| compound | case | method | remark | equilibrium charge state for EF = E_VBM of a-ZrO2 [e] | stable charge state at the CBM of amorphous ZrO2 [e] |
|---|---|---|---|---|---|
| O vacancy decorated with 2 H atoms near the amorphous ZrO2/amorphous Al2O3 interface | 0.1 Å into the amorphous Al2O3 from interface 1 | TASK | one site in one model; shallow levels aren't counted; the passivant doesn't stay bonded at the defect; includes a wider rearrangement of the stack | 4 | -1 |